Formula; Symmetry; Method; Remark; Formation energy per atom [eV atom⁻¹]; experiment
rhombohedral ordered Cd0.25Hg0.75Se0.25Te0.75; R3m, rhombohedral; DFT (LDA); doubtful: it includes the strain energy of another functional's geometry; -0.2; -
luzonite Cu3AsS4; -; DFT-HSE06; doubtful: it includes the strain energy of another functional's geometry; -0.3; Cu3AsS4 (enargite, Pmn21): formation enthalpy = -179 kJ/mol (298.15 K)
rhombohedral AgSn2Sb; R-3m, rhombohedral; DFT-HSE06; doubtful: it includes the strain energy of another functional's geometry; 0.1; -
Sb4S3SeTe2; R3m; PET-MAD-S 1.6+D3(BJ) (machine-learned potential); -; -0.2; -